At the LAK on r²SCAN geometries level, an O atom (bonded to 1 In, 1 Ga and 2 Zn; 3.50 Å from the defect) at interstitial H (charge +1; as a hydroxyl; nearest metals Ga at 2.7 Å, In at 2.8 Å, In at 2.8 Å, In at 2.8 Å and Zn at 2.9 Å) in a-In–Ga–Zn–O with cation ratio In:Ga:Zn = 3:1:2 (remark: such values missed their lab check; a learned potential made the glass; includes a lasting rearrangement of the glass; the sign means little, as η is near 1) shows a quadrupole coupling C_Q of ¹⁷O of -2.28 MHz.